Simulation summary

* hexagonal delafossite ScCuO$_{2}$, biaxial ε$_{∥}$ = -0.8%, (0001) plane: PET-OMat-S (machine-learned potential) energy difference ΔE with respect to the unstrained lattice 1.143 meV atom⁻¹, average in-plane stress (σ$_{xx}$ + σ$_{yy}$)/2 (tensile > 0) -1.795 GPa
* Pt$_{2}$Pb$_{7}$Sn in Cm, ε$_{biax}$ = +1% in the (001) plane, all other strains zero: PET-OMAD-S (machine-learned potential) energy difference ΔE with respect to the unstrained lattice 1.843 meV atom⁻¹, average in-plane stress (σ$_{xx}$ + σ$_{yy}$)/2 (tensile > 0) 1.084 GPa
* cubic pyrochlore yttrium pyrogermanate, uniaxially strained by +1.2% along [111]: DFT (r2SCAN) energy difference ΔE with respect to the unstrained lattice 1.317 meV atom⁻¹, tension-positive uniaxial stress 3.495 GPa
* CdZnO2 in R3m, +3% biaxial strain in the (10-10) plane, other dimensions held: DFT (PBE) energy difference ΔE with respect to the unstrained lattice 18.76 meV atom⁻¹, average in-plane stress (σ$_{xx}$ + σ$_{yy}$)/2 (tensile > 0) 6.496 GPa
* hafnium nitride in P6$_{3}$/mmc, ε$_{biax}$ = +3% in the (0001) plane, all other strains zero: PET-MAD-S 1.6 (machine-learned potential) energy difference ΔE with respect to the unstrained lattice 31.57 meV atom⁻¹, average in-plane stress (σ$_{xx}$ + σ$_{yy}$)/2 (tensile > 0) 14.06 GPa
* TiRuV$_{4}$W$_{2}$O$_{20}$ in Pm, uniaxially strained by +1.2% along [001]: PET-OMAD-S (machine-learned potential) energy difference ΔE with respect to the unstrained lattice 0.649 meV atom⁻¹, tension-positive uniaxial stress 1.187 GPa
* ordered Mg$_{0.5}$Hg$_{0.5}$I$_{2}$ in P$\bar{4}$m2, biaxial ε$_{∥}$ = -1.5%, (001) plane: optB88-vdW energy difference ΔE with respect to the unstrained lattice 1.257 meV atom⁻¹, average in-plane stress (σ$_{xx}$ + σ$_{yy}$)/2 (tensile > 0) -0.329 GPa
* Mg$_{2}$CdZnO$_{4}$ in Pm, biaxial ε$_{∥}$ = -0.8%, (001) plane: MACE-MPA-0 (machine-learned potential) energy difference ΔE with respect to the unstrained lattice 0.757 meV atom⁻¹, average in-plane stress (σ$_{xx}$ + σ$_{yy}$)/2 (tensile > 0) -1.145 GPa